Calculated properties

We ran r²SCAN ΔSCF on r²SCAN+rVV10 geometries on a Cl atom (in Cl3Mo; bonded to Mo, and to 2 Cu of the surface) of the adsorbed product of the step MoCl4* → MoCl3* + Cl* (earlier: MoCl5 dissociates at its bond to Cl) on adsorbate-free Cu (111) facet (adsorbed at a surface density of 1.14 × 10¹⁴ per cm²) (remark: not checked against measurements; the product may have lower forms) and found that its Cl 2p3/2 binding energy shift relative to Cl bonded to H in gas-phase HCl (work function of the adsorbate-free surface added) is -4.04 eV, its Cl 2p3/2 BE shift, initial-state part (adsorbate-free surface WF added, reference: Cl bonded to H in gas-phase HCl) is 0.30 eV and its Cl 2p3/2 BE shift due to final-state effects, referenced to Cl bound to H in HCl vapor (WF of the adsorbate-free surface added to the BE) is -4.34 eV.
We ran LAK on r²SCAN geometries on an O atom (bonded to 1 In and 3 Zn; 3.17 Å from the defect) at interstitial H (charge -1; as a hydroxyl; nearest metals Zn at 2.2 Å, Zn at 2.5 Å, Zn at 2.6 Å, In at 2.8 Å and In at 2.9 Å) in amorphous oxide of In and Zn in the atomic ratio 1:2 (remark: such values missed their lab check; a learned potential made the glass; it may ionize in a larger cell; metals trap two of the electrons, and in HSE06 such forms are almost never as stable as charge +1) and found that its C_Q (e²qQ/h) of ¹⁷O is 3.45 MHz.
We ran PBEsol on HSE06 geometries on an Os atom occupying a Zr lattice site in monoclinic ZrO₂ (charge 0, spin 1, about C1 symmetry, nucleus: O with 1 Os at 2.04 Å and 2 Zr at 2.11 to 2.18 Å, 2.04 Å from the atom with the most spin) and found that its isotropic hyperfine parameter a for ¹⁷O is -0.43 MHz, its ¹⁷O anisotropic hfi parameter (A∥ − a)/2 is -5.12 MHz, its ¹⁷O nuclear quadrupole coupling e²Qq/h is -4.33 MHz and its spin density integrated over the atom's Voronoi cell is 0.075 electrons.
We ran PW6B95-D3(BJ)//ωB97X-D3(BJ) on the gas-phase abstraction Ru(C6H6)(chd) + F → Ru(cyclo[CH2CHCHCHCHCH])(C6H6) + HF (chd: 1,3-cyclohexadiene) (remark: the same calculation in ωB97M-V missed its lab check on transition metals' reaction enthalpies) and found that its ΔH_rxn at 298 K is -211.8 kJ/mol.
When gaseous Ru(PMe3) (name: (trimethylphosphine)ruthenium) is calculated with binary-encounter-Bethe (BEB) theory on G0W0 levels//ωB97X-D3(BJ) (remark: not checked against measurements), the maximum total electron-impact ionization cross section is 23.8 Å² and the electron energy E_max at peak ionization cross section is 64 eV.
When a shorted FeCAP made of (111)-oriented Pca21 Hf₀.₅Zr₀.₅O₂ and Re(0001) electrodes (6 cation planes thick, ordered alloy, hcp Re strained to fit the film, abrupt single-domain model, polarization counted from cubic fluorite, at the interface that the polarization points toward) is calculated with r²SCAN+rVV10 (remark: not checked against measurements), the film–electrode spacing, measured from the outermost cations to the first electrode plane is 2.89 Å, the interface-plane rumpling on the electrode side is 0.33 Å, the total Bader charge in the interface-side half of the electrode slab is -0.58 e/nm², the average Bader charge of the film's outermost O atoms is -1.29 e and the maximum O–cation rumpling at the film's termination (positive for O outward) is 0.76 Å.
When one impact of a neutral 50 eV Ar atom on H-terminated Si(100)-(2×1) (one H per dimer atom) (normal incidence, impact parameter 0.35 Å to H (1.4 Å above the top) and 0.28 Å to Si (at the top), slab at 0 K, at the instant of peak force on the projectile) is calculated with RPBE on r²SCAN geometries (remark: not checked against measurements; one trajectory, not a mean), the E_pot − E_pot(slab at rest, projectile at ∞) is 18.79 eV.
We ran RPBE on r²SCAN geometries on vacancy-mediated migration of Rh in RuTi (Pm3̄m) (Rh on an Ti site next to an Ti vacancy, the lowest-energy complex having Rh shifted to Ru's site, μ limits set by elemental references or spontaneous vacancies, other phases excluded) (remark: the same calculation in r2SCAN missed its lab check; an upper bound; diffusion in real samples may be far faster) and found that its Ea for diffusion, equilibrium cv, Ru-rich is 4.26 eV and its Ea for diffusion, equilibrium cv, Ti-rich is 5.74 eV.
We ran r²SCAN-D4//ωB97X-D3(BJ) on the MoI₃ + CH₃I abstraction channel of the gas-phase MoI₄ + CH₃ reaction (remark: the same calculation in ωB97M-V missed its lab check on transition metals' reaction enthalpies) and found that its ΔH_rxn at 298 K is 15.1 kJ/mol.
When V substituting for W in amorphous W₄N (averaged over sites) is calculated with DFT-r2SCAN (remark: not checked against measurements; a learned potential made the glass), the E_sub (vs. bulk V and bulk W) is -0.66 eV.
When the pre-reaction complex of Ni(acac)2 with HN(CH₃)₂ in the gas-phase protolysis giving Ni(N(CH₃)₂)(acac) and Hacac (triplet; Hacac: acetylacetone (enol), acac: acetylacetonate) is calculated with PBE0-D3(BJ)//ωB97X-D3(BJ) (ωB97X-V for some structures) (remark: not checked against measurements; a ground state's spin is unsure), the H − H(separated reactants) at 298 K is -86.9 kJ/mol.
We ran ωB97M-V//ωB97X-D3(BJ) on gaseous Cu(MeCp)2 (name: bis(methylcyclopentadienyl)copper) (remark: not checked against measurements) and found that its vertical electron affinity (VEA) is 1.63 eV and its adiabatic electron affinity (EA_a) is 2.05 eV.
We ran DFT-r2SCAN on HfO₂ (polar orthorhombic, No. 29) doped with La and Ta on 6.25% and 6.25% of the cation sites respectively (in-plane lattice fixed to the polar phase's (001) plane at 0% biaxial strain, most stable orientation of this phase, one Hf₂₈La₂Ta₂O₆₄ special quasirandom structure) (remark: not checked against measurements) and found that its calculated band gap (counting any defect levels) is 4.18 eV.
When the reaction Ru(EtCp)2* → Ru(cyclo[C(CHCH3)CHCHCHCH])(EtCp)* + H* on Ru(0001) precovered with 3.8 CO per nm² (lateral cell area: 1.59 nm²) is calculated with rev-vdW-DF2 (remark: this method missed its lab check on clean surfaces' barriers), the reaction barrier measured from the adsorbed reactant is 0.44 eV and the TS energy shift, covered minus clean surface, gas-referenced is -0.29 eV.
We ran HSE06 (relaxed in HSE06) on chlorine substituting for oxygen in amorphous In₂O₃ (O site, first-shell In at 2.10, 2.18, 2.21 and 2.22 Å in the undefected cell) (remark: a learned potential made the glass; not checked against measurements; one site in one model; includes a lasting rearrangement of the glass) and found that its energy of the oxygen vacancy filling reaction with half a molecule of Cl₂ (defect charge +2 unfilled and +1 filled, Fermi level at the conduction band minimum, negative if favoured) is -0.98 eV.
When an Ir atom occupying a Ti lattice site in TiSi₂ (Fddd) (chemical potentials bounded by the elemental phases or spontaneous vacancy formation, competing compounds not considered) is calculated with PBEsol on r²SCAN geometries (remark: not checked against measurements), the dissolution energy of Ir from bulk Ir (Ti-rich) is 0.70 eV and the dissolution energy of Ir from bulk Ir (Si-rich) is -1.31 eV.